Calculated properties

- Ga2Al5As7 in P1, neutral V_Ga, 28-atom cell, from the pure elements: PBEsol energy of formation 3.71 eV
- Mg2CdZnS4 in R3m, neutral V_S (next to 3 Mg and 1 Zn), 32-atom cell, from the pure elements: r²SCAN energy of formation 4.45 eV
- CrPI in R3m, ultrathin sheet, 3 layers: rev-vdW-DF2 magnetic moment per atom 0.67 μ_B/atom
- Ge2STe in Cm, (010) surface, 6.0 Å film: PBE conduction band minimum below the vacuum level 4.19 eV
- anatase HfO2 in I41/amd: HSE06@PBE calculated smallest direct gap 6.510 eV; vs experiment: HfO2 (phase not stated): smallest direct gap = 5.9 eV
- Cr3CoS4Br4 in Amm2, ultrathin sheet, 1 layer: rev-vdW-DF2 magnetic moment per atom 0.75 μ_B/atom
- 4H-SiC in P63mc: PBE+D3 calculated max. energy gap near EF 2.233 eV, calculated highest occupied to lowest unoccupied eigenvalue gap 2.233 eV; vs experiment: band gap = 3.25 eV (4H, 300 K)
- WSeTe, Nb_W in a sheet, 8.33% Nb: PBEsol (remark: doubtful: the k-mesh, or the interpolation on it, may be too coarse) work function 4.74 eV
- Au2Bi in Fd-3m, neutral Bi vacancy, 24-atom cell: PBE average outward displacement of the defect's nearest neighbors -0.050 angstrom, largest displacement of a host atom 0.117 angstrom
- Al2AsBi in R3m, (11-20) surface plane, 4.3 Å film: PBE ionization energy 5.08 eV
- Ga3As2Sb in C2, (100) surface plane, 18.5 Å film: PW91 conduction band minimum below the vacuum level 3.94 eV
- CaC2-type YC2: PBEsol mean density of states in a window of roughly ±0.4 eV centred on EF 0.262 states/eV per atom
- Pb4SSe3 in C2/m: GFN1-xTB (tight binding) volume 25.2 Å³ per atom
- Bi3SbSe3Te3 in Pm: PET-OMAD-S+D3(BJ) (machine-learned potential) E_form -0.26 eV atom⁻¹
- SnPtS4 in C2/m, ultrathin sheet, 1 layer: HSE06@PBE ionization energy 6.84 eV
- Sc2CN in P4/mmm: r²SCAN volume 12.1 Å³ per atom
- GeSi5C5Sn in P3m1, Bi substituting for Si (site 1 of 5), 1 in 20: vdW-DF-C09 mean density of states in a window of roughly ±0.4 eV centred on EF 0.144 states/eV per atom
- rocksalt NaF, (001) surface plane, 11.7 Å film: HSE06@PBE conduction band minimum below the vacuum level 0.94 eV
- YAlInN3 in P3m1, (11-20) surface plane, 9.7 Å film: r²SCAN calculated band gap 0.83 eV
- LaBr2Cl in Pm: r²SCAN calculated max. energy gap near EF 3.693 eV, calculated highest occupied to lowest unoccupied eigenvalue gap 3.693 eV
- AuCuSb2 in P-3m1, (10-10) surface plane, 7.4 Å film: r²SCAN mean density of states in a window of roughly ±0.2 eV centred on EF 0.250 states/eV per atom
- MgCuO2 in I41/amd, (001) surface plane, 9.1 Å film: PW91 work function 4.47 eV
- Ga2AsSb in P3m1: PBE volume 26.9 Å³ per atom
- InAl3As2Sb2 in Pm: PET-OMAD-S (machine-learned potential) volume 27.1 Å³ per atom